* Ir/Ir via interface, fcc (111) on both sides, with 12.1 B atoms/nm² at the interface, listed from the bottom up, close-packed rows parallel, the two leads twinned: r²SCAN + Landauer transport (remark: this method missed its lab check on sharp joins of pure metals; an idealized interface) resistance-area product 0.969 fΩ m², mean electron reflectivity 64.7 %, ballistic Landauer conductance per unit area 0.6673 ×10¹⁵ S/m²
* rock-salt TaC(001) / bcc Mo(110) junction, listed from the bottom up, matched at 5:7 surface cells, strained by up to 0.6%, each crystal's close-packed rows turned from the last one's by 9°: LAK + Landauer transport (remark: the same calculation in r2SCAN missed its lab check on sharp joins of pure metals; an idealized interface) resistance-area product 1.60 fΩ m², ⟨R⟩ for electrons incident from the bottom TaC 58.3 %, electron reflection coefficient R (mean), top Mo side incidence 65.4 %, ballistic Landauer conductance per unit area 0.3864 ×10¹⁵ S/m²
* MnP-type PtSi(010)–rock-salt TiN(111)–MnP-type PtSi(010) trilayer with 7 atomic planes of N-terminated TiN, listed from the bottom up, matched at 3:13:3 surface cells, strained by up to 2.8%, each crystal's close-packed rows turned from the last one's by 1° then 1°: LAK + Landauer transport (remark: the same calculation in r2SCAN missed its lab check on sharp joins of pure metals; an idealized interface; a lower structure may exist) resistance-area product 7.72 fΩ m², mean electron reflectivity 76.7 %, ballistic Landauer conductance per unit area 0.09932 ×10¹⁵ S/m²
* Σ25 (430)[001] symmetric tilt grain boundary in fcc Rh: LAK + Landauer transport (remark: the same calculation in r2SCAN missed its lab check) resistance-area product 0.181 fΩ m², mean electron reflectivity 29.8 %, ballistic Landauer conductance per unit area 1.649 ×10¹⁵ S/m²
* Σ83 (119)[1-10] symmetric tilt grain boundary in fcc Cu: PBEsol + Landauer transport (remark: the same calculation in r2SCAN missed its lab check; may depend on the cell's size) resistance-area product 0.110 fΩ m², mean electron reflectivity 11.0 %, ballistic Landauer conductance per unit area 1.000 ×10¹⁵ S/m²
* the C11b WSi2(110) / 7.1 O atoms per nm² / C11b WSi2(110) junction, listed from the bottom up, close-packed rows parallel: LAK + Landauer transport (remark: the same calculation in r2SCAN missed its lab check on sharp joins of pure metals; an idealized interface; sensitive to the cell, as the crystal has few channels; a lower structure may exist) resistance-area product 12.1 fΩ m², mean electron reflectivity 61.1 %, ballistic Landauer conductance per unit area 0.05026 ×10¹⁵ S/m²
* Ir2Si-terminated MnP-type IrSi(101) / 7.3 Cl atoms per nm² / Ir2Si-terminated MnP-type IrSi(101) junction, listed from the bottom up, close-packed rows parallel, the two leads twinned: r²SCAN + Landauer transport (remark: this method missed its lab check on sharp joins of pure metals; an idealized interface; may not be converged) resistance-area product 8.28 fΩ m², mean electron reflectivity 67.1 %, ballistic Landauer conductance per unit area 0.08104 ×10¹⁵ S/m²
* Σ51 (551)[1-10] symmetric tilt grain boundary in bcc Mo: PBEsol + Landauer transport (remark: the same calculation in r2SCAN missed its lab check) resistance-area product 0.677 fΩ m², mean electron reflectivity 45.0 %, ballistic Landauer conductance per unit area 0.6655 ×10¹⁵ S/m²
* asymmetric 30.0° tilt grain boundary about [0001], (1 -2 1 0)/(1 -1 0 0) in hcp Ru: PBEsol + Landauer transport (remark: the same calculation in r2SCAN missed its lab check) resistance-area product 0.884 fΩ m², mean reflection coefficient for electrons arriving from the (1 -2 1 0) grain 56.2 %, mean reflection coefficient for electrons arriving from the (1 -1 0 0) grain 55.0 %, ballistic Landauer conductance per unit area 0.6297 ×10¹⁵ S/m²
* Σ11 (554)/(-1-18)[1-10] asymmetric tilt grain boundary in fcc Al: LAK + Landauer transport (remark: the same calculation in r2SCAN missed its lab check) resistance-area product 0.404 fΩ m², mean reflection coefficient for electrons arriving from the (554) grain 34.7 %, mean reflection coefficient for electrons arriving from the (-1-18) grain 37.5 %, ballistic Landauer conductance per unit area 0.8941 ×10¹⁵ S/m²
* Σ27 (552)[1-10] symmetric tilt grain boundary in CsCl-type RhAl: r²SCAN + Landauer transport (remark: this method missed its lab check on pure metals' clean boundaries) resistance-area product 3.46 fΩ m², mean electron reflectivity 59.2 %, ballistic Landauer conductance per unit area 0.1709 ×10¹⁵ S/m²
* asymmetric 61.9° grain boundary (1 -5 5)/(-7 -1 1) (Σ17) in fluorite AuAl2: r²SCAN + Landauer transport (remark: this method missed its lab check on pure metals' clean boundaries) resistance-area product 1.29 fΩ m², mean reflection coefficient for electrons arriving from the (1 -5 5) grain 48.3 %, mean reflection coefficient for electrons arriving from the (-7 -1 1) grain 49.0 %, ballistic Landauer conductance per unit area 0.3764 ×10¹⁵ S/m²
* Σ33 (714)[11-2] symmetric tilt grain boundary in CsCl-type IrAl: LAK + Landauer transport (remark: the same calculation in r2SCAN missed its lab check on pure metals' clean boundaries; may not be converged) resistance-area product 9.04 fΩ m², mean electron reflectivity 71.9 %, ballistic Landauer conductance per unit area 0.07947 ×10¹⁵ S/m²
* Σ3 (111)[1-10] symmetric tilt grain boundary in rock-salt HfN: PBEsol + Landauer transport (remark: the same calculation in r2SCAN missed its lab check on pure metals' clean boundaries) resistance-area product 0.634 fΩ m², mean electron reflectivity 43.1 %, ballistic Landauer conductance per unit area 0.6802 ×10¹⁵ S/m²
* Σ11 (110)/(-7 -7 12)[1-10] asymmetric tilt grain boundary in bcc W: r²SCAN + Landauer transport (remark: this method missed its lab check; may not be converged) resistance-area product 2.04 fΩ m², mean reflection coefficient for electrons arriving from the (110) grain 61.7 %, mean reflection coefficient for electrons arriving from the (-7 -7 12) grain 63.3 %, ballistic Landauer conductance per unit area 0.3071 ×10¹⁵ S/m²
* bcc Mo(110)/2-atomic-layer hcp Ti(0001)/bcc Mo(110) sandwich, listed from the bottom up, matched at 15:14:15 surface cells, strained by up to 0.9%, close-packed rows parallel: PBEsol + Landauer transport (remark: the same calculation in r2SCAN missed its lab check on sharp joins of pure metals; an idealized interface; a layer is distorted or partly rebuilt) resistance-area product 1.35 fΩ m², mean electron reflectivity 61.8 %, ballistic Landauer conductance per unit area 0.4566 ×10¹⁵ S/m²
* Σ5 (430)/(100)[001] asymmetric tilt grain boundary in rock-salt TiN: r²SCAN + Landauer transport (remark: this method missed its lab check on pure metals' clean boundaries; may not be converged) resistance-area product 1.78 fΩ m², mean reflection coefficient for electrons arriving from the (430) grain 69.6 %, mean reflection coefficient for electrons arriving from the (100) grain 66.3 %, ballistic Landauer conductance per unit area 0.3810 ×10¹⁵ S/m²
* (31-44) twinning boundary in the WC-type phase of TaN: PBEsol + Landauer transport (remark: the same calculation in r2SCAN missed its lab check on pure metals' clean boundaries; a lower structure may exist; sensitive to the cell, as the crystal has few channels) resistance-area product 57.1 fΩ m², mean electron reflectivity 69.4 %, ballistic Landauer conductance per unit area 0.01215 ×10¹⁵ S/m²
* Mo/TiN/Mo sandwich with bcc (110) metal and a 15-plane, N-terminated B1 TiN(111) interlayer, listed from the bottom up, matched at 10:9:10 surface cells, strained by up to 0.9%, close-packed rows parallel: PBEsol + Landauer transport (remark: the same calculation in r2SCAN missed its lab check on sharp joins of pure metals; an idealized interface) resistance-area product 2.15 fΩ m², mean electron reflectivity 71.9 %, ballistic Landauer conductance per unit area 0.3350 ×10¹⁵ S/m²
* the fcc Cu(111) / 7 atomic planes of bcc Ta(110) / fcc Cu(111) junction, listed from the bottom up, matched at 14:10:14 surface cells, strained by up to 2.1%, each crystal's close-packed rows turned from the last one's by 9° then 9°, the two leads aligned: r²SCAN + Landauer transport (remark: this method missed its lab check on sharp joins of pure metals; an idealized interface) resistance-area product 1.42 fΩ m², mean electron reflectivity 61.3 %, ballistic Landauer conductance per unit area 0.4321 ×10¹⁵ S/m²
* the Σ19 (331)[1-10] symmetric tilt grain boundary in rock-salt TaC: LAK + Landauer transport (remark: the same calculation in r2SCAN missed its lab check on pure metals' clean boundaries) resistance-area product 2.50 fΩ m², mean electron reflectivity 73.6 %, ballistic Landauer conductance per unit area 0.2940 ×10¹⁵ S/m²
* the Σ11 (332)[1-10] symmetric tilt grain boundary in fcc Au: PBEsol + Landauer transport (remark: the same calculation in r2SCAN missed its lab check) resistance-area product 0.260 fΩ m², mean electron reflectivity 18.2 %, ballistic Landauer conductance per unit area 0.6990 ×10¹⁵ S/m²
* fcc Cu(111) / Sc-terminated CrB-type ScSi(010) junction, listed from the bottom up, matched at 16:6 surface cells, strained by up to 0.9%, each crystal's close-packed rows turned from the last one's by 5°: LAK + Landauer transport (remark: the same calculation in r2SCAN missed its lab check on sharp joins of pure metals; an idealized interface) resistance-area product 2.90 fΩ m², mean reflection coefficient for electrons arriving from the bottom Cu layer 81.7 %, averaged electron reflection probability from the overlying ScSi side 37.2 %, ballistic Landauer conductance per unit area 0.2046 ×10¹⁵ S/m²
* non-symmetric (9 2 -1)/(-4 3 -19) boundary between C11b MoSi2 crystallites misoriented by 88°: LAK + Landauer transport (remark: the same calculation in r2SCAN missed its lab check on pure metals' clean boundaries; a form of nearly equal energy has another resistance; sensitive to the cell, as the crystal has few channels) resistance-area product 28.8 fΩ m², mean reflection coefficient for electrons arriving from the (9 2 -1) grain 74.1 %, mean reflection coefficient for electrons arriving from the (-4 3 -19) grain 78.0 %, ballistic Landauer conductance per unit area 0.02638 ×10¹⁵ S/m²
* (321) twin boundary in θ-CuAl2: LAK + Landauer transport (remark: the same calculation in r2SCAN missed its lab check on pure metals' clean boundaries; may include another fault beside the boundary) resistance-area product 1.18 fΩ m², mean electron reflectivity 52.0 %, ballistic Landauer conductance per unit area 0.4399 ×10¹⁵ S/m²
* (32-51) twin boundary in WC-type WC: r²SCAN + Landauer transport (remark: this method missed its lab check on pure metals' clean boundaries; a lower structure may exist) resistance-area product 11.3 fΩ m², mean electron reflectivity 75.3 %, ballistic Landauer conductance per unit area 0.06691 ×10¹⁵ S/m²
* Σ3 (55-1)/(117)[1-10] asymmetric tilt grain boundary in rock-salt ZrN: PBEsol + Landauer transport (remark: the same calculation in r2SCAN missed its lab check on pure metals' clean boundaries; may include another fault beside the boundary; a lower structure may exist) resistance-area product 1.88 fΩ m², mean reflection coefficient for electrons arriving from the (55-1) grain 68.5 %, mean reflection coefficient for electrons arriving from the (117) grain 66.4 %, ballistic Landauer conductance per unit area 0.3588 ×10¹⁵ S/m²
* (21-32) twin boundary of HCP Os: LAK + Landauer transport (remark: the same calculation in r2SCAN missed its lab check) resistance-area product 1.13 fΩ m², mean electron reflectivity 58.8 %, ballistic Landauer conductance per unit area 0.5187 ×10¹⁵ S/m²
* Ir2Si-terminated MnP-type IrSi(101) / 4 atomic planes of hcp Ru(0001) / Ir2Si-terminated MnP-type IrSi(101) junction, listed from the bottom up, matched at 3:12:3 surface cells, strained by up to 2.8%, close-packed rows parallel, the two leads aligned: r²SCAN + Landauer transport (remark: this method missed its lab check on sharp joins of pure metals; an idealized interface; may not be converged; a lower structure may exist) resistance-area product 8.00 fΩ m², mean electron reflectivity 64.2 %, ballistic Landauer conductance per unit area 0.08028 ×10¹⁵ S/m²
* Σ13 (431)[-111] symmetric tilt grain boundary in fluorite CoSi2: LAK + Landauer transport (remark: the same calculation in r2SCAN missed its lab check on pure metals' clean boundaries) resistance-area product 2.17 fΩ m², mean electron reflectivity 63.4 %, ballistic Landauer conductance per unit area 0.2920 ×10¹⁵ S/m²
* fcc Rh(111) / 1 atomic plane of bcc Ta(110) / fcc Rh(111) junction, listed from the bottom up, matched at 11:9:11 surface cells, strained by up to 0.4%, each crystal's close-packed rows turned from the last one's by 5° then 5°, the two leads twinned: PBEsol + Landauer transport (remark: the same calculation in r2SCAN missed its lab check on sharp joins of pure metals; an idealized interface) resistance-area product 0.946 fΩ m², mean electron reflectivity 67.5 %, ballistic Landauer conductance per unit area 0.7133 ×10¹⁵ S/m²
* junction between (0001)-oriented hcp Ti and (111)-oriented fcc Al, listed from the bottom up, strained by up to 2%, close-packed rows parallel: PBEsol + Landauer transport (remark: the same calculation in r2SCAN missed its lab check; an idealized interface) resistance-area product 3.23 fΩ m², mean reflection coefficient for electrons arriving from the bottom Ti layer 68.6 %, electron reflection coefficient R (mean), top Al side incidence 83.4 %, ballistic Landauer conductance per unit area 0.2355 ×10¹⁵ S/m²